DFT results

- ZB InP, B dopant on an In site, 1 × 10²⁰ neutral defects per cubic centimeter: HSE06 (partly with r2SCAN force constants) + T-matrix and Boltzmann transport (remark: the same calculation in r2SCAN missed its lab check) reduction of the lattice thermal conductivity at 300 K 60 %, added thermal resistivity at 300 K 21 m K/kW
- reactant complex for gas-phase abstraction from BCl3 by SiCl3 to give BCl2 and SiCl4, S = 1/2: ωB97X-D3(BJ) entropy at 298 K and 1 bar relative to the separated reactants -167.0 J/(mol K), B-Si distance (additional bond between the two reactants) 2.27 Å, B-Si Mayer bond order (additional bond between the two reactants) 0.47, total Hirshfeld charge on the first reactant's atoms -0.13 e, net spin population on the first reactant's atoms 0.54
- the reaction CHC* + O* → C2* + OH* on Ru(0001): harmonic transition-state theory on rev-vdW-DF2 (remark: this method missed its lab check on barriers) log10 of the forward rate constant in s⁻¹ (200 °C, per site at unit coverages) -8.1, log10 of the forward rate constant in s⁻¹ (300 °C, per site at unit coverages) -4.3, log10 of the forward rate constant in s⁻¹ (400 °C, per site at unit coverages) -1.6, log10 of the backward rate constant in s⁻¹ (300 °C, per site at unit coverages) 5.8
- monolayer PtS2 on a polar monolayer of α-In2Se3-type Ga2S3, 1×1 on 1×1 cells, the polar layer strained to fit, the polar layer's dipole towards PtS2, which lies on its fourfold side: optB86b-vdW (remark: not checked against measurements) valence band offset (PtS2's edge minus the polar layer's) -0.762 eV, valence band edge of PtS2 relative to the vacuum below the polar layer -7.560 eV, conduction band offset (PtS2's edge minus the polar layer's) -0.883 eV, conduction band edge of PtS2 relative to the vacuum below the polar layer -5.957 eV
- HfZrO4 (space group Pc), C on O's site next to Ta on Hf's site, polar orthorhombic phase, Hf and Zr in alternate (001) planes, charge -1, at a 4-fold site of O, C1 symmetry: PBEsol at r2SCAN's lattice bond length C-Ta (at the defect) 1.958 Å
- ClF3 adsorbed on H-terminated Si(111), with one H on each top Si atom, coverage 0.87 per nm², reacted: split into FCl (unbound) and 2 × F (on Si), 2 Cl-F bonds opened: r2SCAN+rVV10 (remark: not checked against measurements; other products may be lower) reactive adsorption energy from the gas (negative if exothermic) -6.10 eV
- two-atom system of uncharged O and Ba in free space, lowest-energy electronic solution found, vs. two non-interacting atoms: scalar-relativistic Hartree-Fock (remark: not checked against measurements) interaction energy (0.2 Å apart) 8078.6 eV, interaction energy (0.25 Å apart) 4974.7 eV, interaction energy (0.3 Å apart) 3290.6 eV, interaction energy (0.35 Å apart) 2296.6 eV, interaction energy (0.4 Å apart) 1644.5 eV, interaction energy (0.45 Å apart) 1192.5 eV
- the gas-phase abstraction RuCl4 + SiH3 → RuCl3 + SiH3Cl: ωB97M-V//ωB97X-D3(BJ) Eckart tunneling factor at the highest transition state (100 °C, quartet path) 1, Eckart tunneling factor at the highest transition state (200 °C, quartet path) 1, Eckart tunneling factor at the highest transition state (300 °C, quartet path) 1, Eckart tunneling factor at the highest transition state (400 °C, quartet path) 1
- YSi2 (space group P6/mmm, hexagonal), r2SCAN-relaxed structure: r2SCAN with spin–orbit coupling + Boltzmann transport with a constant mean free path (remark: not checked against measurements; the lattice has imaginary phonons at 295 K in one or more functionals) transverse orbital magnetoresistance Δρ/ρ (averaged over three axes, with field times mean free path at 100 T nm) 1.2 %, transverse orbital magnetoresistance Δρ/ρ (averaged over three axes, with field times mean free path at 1000 T nm) 35 %, longitudinal orbital magnetoresistance Δρ/ρ (averaged over three axes, with field times mean free path at 100 T nm) 0.85 %, longitudinal orbital magnetoresistance Δρ/ρ (averaged over three axes, with field times mean free path at 1000 T nm) 20 %
- wurtzite Al0.75Sc0.25N with Y on 16.7% of the cation sites, (0001) film at -1% biaxial strain, one quasi-random Al28Sc12Y8N48 cell: DFT (PBEsol) (remark: not checked against measurements) longitudinal sound speed along c at open circuit 7.84 km/s
- a-InGaZnO4 with an OH site density of 6.9 sites/nm², tetrakis(dimethylamido)hafnium adsorbed, surface cell area 1.16 nm²: transition-state theory on rev-vdW-DF2//r2SCAN+rVV10 (remark: not checked against measurements; a lower, reacted state exists; one patch of a glass that a learned potential made; the slab has a lower form) Arrhenius activation energy of molecular desorption (250 °C) 2.28 eV, log10 of the rate constant of molecular desorption in s⁻¹ (150 °C) -4.2, log10 of the rate constant of molecular desorption in s⁻¹ (250 °C) 1.0, log10 of the rate constant of molecular desorption in s⁻¹ (350 °C) 4.5, log10 of the rate constant of molecular desorption in s⁻¹ (450 °C) 7.0
- LaRh3 (space group P63/mmc, hexagonal), r2SCAN-relaxed structure: r2SCAN + Boltzmann transport with a constant mean free path (remark: this method missed its lab check; the bands' parts of the mean Hall coefficient nearly cancel, so unequal scattering could change even its sign) ordinary weak-field Hall coefficient at 295 K (negative if electron-like) (field along a) -2.42 ×10⁻¹⁰ m³/C, ordinary weak-field Hall coefficient at 295 K (negative if electron-like) (field along c) 2.73 ×10⁻¹⁰ m³/C, ordinary weak-field Hall coefficient at 295 K (negative if electron-like) (averaged over directions) -0.705 ×10⁻¹⁰ m³/C
- fcc Cu(111) / Ca-terminated CrB-type CaSi(010) junction, bottom-up layer order, 6:2 surface-cell ratio, up to 1.9% applied strain, close-packed rows parallel: DFT (r2SCAN) (remark: an idealized interface; a lower structure may exist) interlayer spacing (between the lower Cu and the upper CaSi) 1.33 Å, shortest Cu-Si distance (between the lower Cu and the upper CaSi) 2.28 Å, shortest Cu-Ca distance (between the lower Cu and the upper CaSi) 2.75 Å
- gas-phase dissociative electron attachment e⁻ + B(iPr)Cl2 → B(iPr)Cl⁻ + Cl: ωB97M-V//ωB97X-D3(BJ) (remark: not checked against measurements) thermochemical threshold energy at 0 K 4.53 eV
- bare Si(100), with buckled dimers (p(2×2)) versus amorphous SiO2 with 4.1 OH per nm², initial uptake of GeH4 with no inhibitor, precursor at 10 Pa: transition-state theory on r2SCAN+rVV10 (no better than guessing on published processes) (remark: this method missed its lab check on sticking probabilities; first steps on ideal surfaces, not a film's selectivity; one patch of a glass that a learned potential made; the reference surface relaxed to a lower form; the slab has a lower form; this approach missed its lab check on selectivity; uptake on bare Si may be too low) log10 of the uptake rate on bare Si over that on SiO2 (400 °C) 11.8, log10 of the uptake rate on bare Si over that on SiO2 (500 °C) 10.3, log10 of the uptake rate on bare Si over that on SiO2 (600 °C) 8.9
- (0001) face of beta-Si3N4 carrying 6.0 NH2 sites and 6.0 NH sites per nm², band of the symmetric N-H stretch of weakly hydrogen-bonded NH2 bonded to Si (2 modes per cell) at the reacting site before the step N-H* + SiMe3Cl → N-SiMe2Cl* + CH4, 1.5 nm² surface cell: r2SCAN+rVV10 (remark: not checked against measurements) infrared intensity (per cell, field normal to the surface) 0.0 km/mol
- Ni2NbAl (space group Fm-3m, cubic), r2SCAN-relaxed structure: PBEsol + Boltzmann transport with a constant mean free path (remark: the same calculation in r2SCAN missed its lab check; the lattice has imaginary phonons at 295 K in one or more functionals) ordinary weak-field Hall coefficient at 295 K (negative if electron-like) 2.97 ×10⁻¹⁰ m³/C
- amorphous multicomponent oxide with In, Ga and Zn cations in a mole ratio of 2:1:2, In atom (neighbours O at 2.08, 2.09, 2.12, 2.24 and 2.29 Å; nearest metal Zn at 3.15 Å; 4.44 Å from the defect) at an O vacancy (charge +1; the missing O was bonded to 3 In and 1 Ga; nearest metals Ga at 1.8 Å, In at 2.4 Å, In at 2.4 Å, In at 2.5 Å and Ga at 3.6 Å): HSE06 on r2SCAN geometries (remark: a learned potential made the glass; this form is never the stable one in HSE06) net s spin on the atom (in its PAW sphere) 0.003 electrons, net p spin on the atom (in its PAW sphere) 0.000 electrons, net d spin on the atom (in its PAW sphere) 0.000 electrons
- rock-salt MgO, C dopant on an O site, charge +4, atom: C with 3 O at 1.47 Å and 4 Mg at 2.14 to 2.24 Å, part of the defect: r2SCAN ΔSCF (remark: such values missed their lab check) core-level C 1s binding-energy shift (relative to C on O's site at charge -2) 12.97 eV, initial-state part of the C 1s shift (relative to C on O's site at charge -2) 12.33 eV, final-state (screening) part of the C 1s shift (relative to C on O's site at charge -2) 0.64 eV
- LiH⁻ + LiH product channel of electron attachment to [LiH]2 in the gas phase: PBE0-D3(BJ)//ωB97X-D3(BJ) (remark: not checked against measurements) thermochemical threshold energy at 0 K 1.56 eV
- Ag grown pseudomorphically on Rh(111): RPBE (remark: the same calculation in r2SCAN+rVV10 missed its lab check on wetting) energy per atom to add monolayer 1 from the unstrained bulk metal (negative if it wets) -0.14 eV, energy per atom to add monolayer 2 from the unstrained bulk metal 0.13 eV, energy per atom to add monolayer 3 from the unstrained bulk metal 0.17 eV, change in surface energy from the first monolayer, against the bulk metal -0.35 J/m², binding energy per atom of the first monolayer against free atoms (positive if bound) 2.16 eV, energy per atom to bury the first monolayer under the substrate's top layer 0.71 eV
- pristine W(110), surface W atom (bonded to 10 W, and to 2 C of the adsorbate; 0.1 Å below the adsorbate-free surface's top heavy atom) beside intact adsorbed Mo(CO)6, 0.88 nm⁻² coverage: r2SCAN on r2SCAN+rVV10 geometries (remark: at best metastable, as a reacted form is lower) Bader charge of W (ground state) 0.37 e, Bader charge of W (with the core hole, counting its charge) -0.21 e
- MFM capacitor at V = 0 (film: Pca21 Hf0.5Zr0.5O2 (001), both electrodes: Mo (110)), 8 cation planes thick, ordered alloy, bcc Mo strained to fit the film, abrupt single-domain model, polarization counted from cubic fluorite, with 1 O removed for each outermost cation at its top interface: LDA on r2SCAN+rVV10 geometries (remark: not checked against measurements; such voltages were far off in lab checks, mostly with the wrong sign) built-in voltage (top electron barrier minus bottom, at zero displacement field) -0.55 V
- H atom transfer from adsorbed SiH2N(CH3)2 to the Si-terminated (112) surface of tetragonal WSi2, leaving SiHN(CH3)2*: harmonic transition-state theory on r2SCAN+rVV10//rev-vdW-DF2 (remark: the same calculation in rev-vdW-DF2 missed its lab check on barriers; the surface itself rearranges) log10 of the backward rate constant in s⁻¹ (300 °C, per site at unit coverages) 6.8